[ωB97M-V/SMD//B3LYP-D4] first intermediate on the water route, promoted by NH₃, for aqueous cleavage of the Ge–Si bond of GeH(OH)₂–SiH₃ (cluster model of SiGe), 3 further explicit waters, etchant at 1 mol/L, associative path; at this point: adduct: Ge-Si Wiberg bond order (bond to the leaving group) = 0.93, intrinsic atomic orbital charge on the central Ge = 1.00 e, intrinsic atomic orbital charge on the leaving Si = 0.37 e
[r2SCAN ΔSCF on r2SCAN+rVV10 geometries] amorphous HfO₂ with 6.7 OH groups/nm², surface Hf atom (bonded to 6 O, and to F of the adsorbate; 3.3 Å below the adsorbate-free surface's top heavy atom) beside intact adsorbed CH3F, areal coverage of 0.84 per square nanometer (remark: its lab check passed, but had no case like this; one small patch, and a learned potential made the glass; less sure for a transition metal in a compound): core-level Hf 4f7/2 binding-energy shift (relative to the substrate's own line) = 0.32 eV, initial-state part of the Hf 4f7/2 shift (relative to the substrate's own line) = 0.21 eV, final-state (screening) part of the Hf 4f7/2 shift (relative to the substrate's own line) = 0.11 eV